First-principles data

| Compound | Case | Theory | Remark | Transition-state level, with the zero of energy at the separated reactants [eV] | Activation energy Ea referenced to the adsorbed state [eV] | ΔE_rxn (separated reactants → adsorbed products) [eV] | Reaction energy between isolated reactants and isolated products [eV] |
|---|---|---|---|---|---|---|---|
| amorphous HfO2 with 6.7 OH per nm² | reaction O-[C3H9Si]* + HfCpCl3 → O-Hf(C5H5)Cl2* + [C3H9Si]Cl (HfCpCl3 = trichloro(cyclopentadienyl)hafnium) at a full inhibitor layer of (dimethylamino)trimethylsilane (bound by SiMe3(NMe2) + H* → SiC3H9* + C2H7N; 2.5 per nm²), 1.19 nm² cell | ωB97M-V//r2SCAN+rVV10 | not checked against measurements; one patch of a glass that a learned potential made | 1.38 | 2.26 | -0.63 | 0.01 |